With B2GP-PLYP-D3(BJ)//ωB97X-D3(BJ), we obtain for the gas-phase dissociative electron attachment e⁻ + RhCp(CO)(thf) → RhCp(thf)⁻ (as loosely held pieces) + CO (thf: tetrahydrofuran) (remark: not checked against measurements; a ground state's spin is unsure) a thermochemical threshold energy at 0 K of 2.50 eV.